Computed values

At the r2SCAN+rVV10 level, Ba2Cd2As3 in C2/m shows a magnetic moment per atom of 0.0 μB per atom.

According to r2SCAN+rVV10, YCuSb2 in P4/nmm has a magnetic moment per atom of 0.0 μB per atom.

According to r²SCAN, pyrochlore dysprosium titanate (remark: 4f moments left out) has a magnetic moment per atom of 0.0 μB per atom.

According to r2SCAN+rVV10, GaCdCuS3 in Cm has a magnetic moment per atom of 0.0 μB per atom.

According to r²SCAN, VLaN3 in P21/c has a magnetic moment per atom of 0.0 μB per atom.

According to r²SCAN, SnPdY in Pnma has a magnetic moment per atom of 0.0 μB per atom.

At the r2SCAN+rVV10 level, HgBa2I6 in P21/c shows a magnetic moment per atom of 0.0 μB per atom.

At the r2SCAN+rVV10 level, PbLa2HO in I-4m2 shows a magnetic moment per atom of 0.0 μB per atom.